First-principles data

formula & functional & remark & log10(k$_{d}$/s⁻¹) for desorption at 200 °C & log10(k$_{d}$/s⁻¹) for desorption at 300 °C & log10(k$_{d}$/s⁻¹) for desorption at 400 °C \\
\hline
Mo(N(CH3)2)4 adsorbed on Mo(110) & detailed balance with unit sticking on optB88-vdW//rev-vdW-DF2 & the same calculation in rev-vdW-DF2 missed its lab check on binding energies; some starts fell apart, so it may be short-lived & -20.1 & -12.8 & -7.7 \\
SiH$_{3}$Cl on a tetragonal MoSi$_{2}$(110) surface terminated by both Mo and Si atoms & detailed balance with unit sticking on RPBE//rev-vdW-DF2 & the same calculation in rev-vdW-DF2 missed its lab check on binding energies & 9.3 & 10.5 & 11.3 \\